{"formula": "cubic diamond (C)", "case": "self-trapped hole polaron", "xc": "r²SCAN", "remark": "no self-trapped carrier was found", "self-trapping energy EST [eV]": 0.00}
{"formula": "ZrPdTe2", "sg": "P3m1", "xc": "HSE", "calculated 1L band gap [eV]": 1.09}
{"formula": "InPd2La", "sg": "P63/mmc", "case": "neutral La monovacancy (V(La)), La-rich conditions", "xc": "r²SCAN", "defect formation energy (no ionic relaxation) [eV]": 4.07, "total moment difference (final − initial) [μB]": 0.0}
{"formula": "titanite-type AlCaSiO4F", "case": "S-on-F substitution (S(F))", "xc": "r2SCAN with HSE06 band edges", "remark": "further charges may be stable", "number of unpaired electrons (q = +3)": 0.00, "number of unpaired electrons (q = +1)": 0.00, "number of unpaired electrons (q = 0)": 1, "number of unpaired electrons (q = -1)": 0.00}
{"formula": "M-TaYO4", "case": "interstitial H (H(i))", "xc": "DD-RSH-CAM", "(+1/-1) defect level above the top of the valence band [eV]": 4.99, "(+1/-1) defect level below the bottom of the conduction band [eV]": 1.99}
{"formula": "Si", "case": "K migration by the interstitial mechanism, diamond-cubic, charge +1", "xc": "CCSD(T) embedded in RPA+", "three-dimensional diffusion barrier [eV]": 1.53}
{"formula": "Al7BN8", "sg": "Cm", "case": "interstitial As (As(i))", "xc": "DD-RSH-CAM", "(0/-1) defect level above the top of the valence band [eV]": 3.73, "(0/-1) defect level below the bottom of the conduction band [eV]": 2.24, "(-1/-2) defect level above the top of the valence band [eV]": 4.97, "(-1/-2) defect level below the bottom of the conduction band [eV]": 1.00}
{"formula": "Sc2BaSi3O10", "sg": "P21/m", "case": "La-on-Ba substitution (La(Ba))", "xc": "r2SCAN with HSE06 band edges", "zero-phonon line for hole capture in charge state 0 [eV]": 5.54, "reorganization energy for hole capture by the q = 0 defect [eV]": 1.05, "average phonon energy ⟨ħω⟩ for hole trapping at a defect of charge 0 [meV]": 65, "lower limit on the Huang–Rhys factor for hole capture by a center of charge 0": 16.1, "classical barrier for nonradiative hole capture in charge state 0 [eV]": 4.82, "photoluminescence peak energy for radiative recombination of a valence-band hole with the defect in charge state 0 [eV]": 4.49}
{"formula": "UTeO5", "sg": "Pbcm", "xc": "r2SCAN+rVV10", "exfoliation energy [meV Å⁻²]": 44.7, "exfoliation energy E_exf [meV atom⁻¹]": 126, "exfoliation energy without layer relaxation [meV Å⁻²]": 56.9, "single-layer ionisation potential [eV]": 6.96}
{"formula": "Zn3SeS2", "sg": "Cc", "case": "(010) surface, ending in Zn2SeS over Zn2S2, from the bulk band edges", "xc": "r²SCAN", "electron affinity [eV]": 3.78}
{"formula": "A-type La2O3", "case": "interstitial F (F(i))", "xc": "r2SCAN with HSE06 band edges", "(+1/-1) defect level above the top of the valence band [eV]": 1.31, "(+1/-1) defect level below the bottom of the conduction band [eV]": 3.97}
{"formula": "Li8N2Te", "sg": "I41md", "case": "N monovacancy (V(N))", "xc": "r2SCAN with HSE06 band edges", "(+3/+2) defect level above the top of the valence band [eV]": 0.14, "(+3/+2) defect level below the bottom of the conduction band [eV]": 3.24, "(+2/+1) defect level above the top of the valence band [eV]": 0.98, "(+2/+1) defect level below the bottom of the conduction band [eV]": 2.41, "(+1/0) defect level above the top of the valence band [eV]": 2.91, "(+1/0) defect level below the bottom of the conduction band [eV]": 0.48}
{"formula": "ScBi3O6", "sg": "R-3", "case": "F-on-O substitution (F(O)), Wyckoff position 18f (0.02, 0.17, 0.88), at the chemical potential limit most favorable to the defect", "xc": "r2SCAN with HSE06 band edges", "remark": "further charges may be stable", "formation energy at the VBM for charge state +1 [eV]": -1.69, "formation energy at the VBM for charge state -1 [eV]": 3.83}
{"formula": "Ba5Cd2Sb4O2", "sg": "C2/m", "case": "(010) surface, ending in Ba5Cd2Sb4O2 over Ba5Cd2Sb4O2, from the bulk band edges", "xc": "HSE", "ionization energy [eV]": 3.25}
{"formula": "CdRbCl3", "sg": "Pnma", "case": "Cl monovacancy (V(Cl)), 4c position, (x, y, z) = (0.33, 0.25, 0.5)", "xc": "HSE", "(+1/-1) defect level above the top of the valence band [eV]": 3.79, "(+1/-1) defect level below the bottom of the conduction band [eV]": 1.33}
{"formula": "PdLaSiN", "sg": "P4/nmm", "case": "(001)-oriented surface, N-terminated, with La beneath", "xc": "r²SCAN", "scalar surface stress ½ Tr f (positive if tensile) [N/m]": 2.7}
{"formula": "Cu2Zn0.75Mg0.25SiSe4", "sg": "Pmn21", "case": "disordered solid solution", "xc": "HSE", "calculated band-gap energy [eV]": 1.77}
{"formula": "Co16Hf6Si7", "sg": "Fm-3m", "case": "(110)-oriented surface, terminated by 2 Co, with 2 Hf beneath and, on the other side, Hf2Co8Si3-terminated, with 2 Co beneath", "xc": "r²SCAN", "mean surface excess energy per unit area [J/m²]": 2.47, "mean direction-averaged surface stress (tensile positive) [N/m]": 1.8}
{"formula": "Sc7NiCl12", "sg": "R-3", "case": "(31-42)-oriented surface, Sc-terminated, with NiSc5Cl12 beneath, from the bulk band edges", "xc": "HSE", "electron affinity [eV]": 2.89}
{"formula": "Ga2Ca3P4", "sg": "C2/c", "case": "antisite Ga on the P sublattice (Ga(P)), 8f (0.11, 0.33, 0.48)", "xc": "r2SCAN with HSE06 band edges", "(-1/-2) defect level above the top of the valence band [eV]": 1.14, "(-1/-2) defect level below the bottom of the conduction band [eV]": 0.54}
{"formula": "nitratine (NaNO3)", "sg": "R-3c", "case": "(10-14) surface, ending in O over NaNO", "xc": "r²SCAN", "surface relaxation Δz of the outer O atoms (relative to the slab center, outward positive) [Å]": -0.03}
{"formula": "Rb5GeP3", "sg": "Pnma", "case": "(101)-oriented surface, RbP-terminated, with 2 Rb beneath", "xc": "r2SCAN+rVV10", "surface energy per unit area [J/m²]": 0.35}
{"formula": "AlAgSeS", "sg": "I212121", "case": "(011)-oriented surface, S-terminated, with Al beneath, from the bulk band edges", "xc": "HSE", "electron affinity [eV]": 4.06}
{"formula": "monoclinic HfO2", "case": "N–Sc defect pair (N(O)–Sc(Hf))", "xc": "PBE0", "remark": "N_O–Sc_Hf(+4) has rearranged away from the named sites; N_O–Sc_Hf(+3) has rearranged away from the named sites", "(+4/+3) defect level above the top of the valence band [eV]": 1.32}